alpha-Al2O3 (R-3c), interstitial Ni, charge -1, spin 1/2, about C1 symmetry, nucleus: Ni with 3 O at 1.97 to 2.22 Å and 4 Al at 2.18 to 2.28 Å, part of the defect and with the most spin
functional: PBEsol on HSE06 geometries
remark: not checked against measurements; this charge is never the stable one
nuclear quadrupole coupling constant e²qQ/h of ⁶¹Ni: 21.4 MHz

3C-silicon carbide, Ni on the Si site, 3C polytype, charge 0, spin 1, about Cs symmetry, nucleus: Ni with 4 C at 1.95 to 1.96 Å, part of the defect and with the most spin
functional: PBEsol on HSE06 geometries
remark: not checked against measurements
nuclear quadrupole coupling constant e²qQ/h of ⁶¹Ni: 33.1 MHz